formula & system & functional & remark & stable charge across the gap of In0.5Ga0.5As [e] \\
\hline
an O vacancy with added 2 F near the interface of Al2O3 on As-terminated In0.5Ga0.5As(001) & 1.0 Å into the amorphous Al2O3 from interface 1, the upper As-terminated (001) face of In0.5Ga0.5As against Al2O3 & hybrid DFT (HSE06) & one site in one model; shallow levels aren't counted & 0.00 \\